First-principles data

Within DFT (LDA), tantalum replacing niobium (Ta_Nb) in NbTiCN (I4_1md) (1 out of 8) (remark: doubtful: it includes the strain energy of another functional's geometry) is found to have a substitution energy of -0.30 eV.
Within DFT-HSE06, ZnCaAs (C2/m) is found to have a computed bandgap of 0.83 eV.
AlCu5Ag6 (Amm2) was studied in r2SCAN+D3(BJ), where its density of states within about 0.4 eV of the Fermi energy equals 0.298 states/eV per atom.
Tantalum replacing titanium (Ta_Ti) (3-fold site) in Ti8SiC3 (R-3m) (1 out of 16) was studied in DFT-HSE06, where its substitution energy equals 0.31 eV.